formula  symmetry  functional  450 nm reflectance [%]  550 nm reflectance [%]  633 nm reflectance [%]  650 nm reflectance [%]
ScRhPdCu  No. 47  r2SCAN meta-GGA  61  60  55  54
HfZrCo2  P4/mmm  r2SCAN meta-GGA  50  44  44  44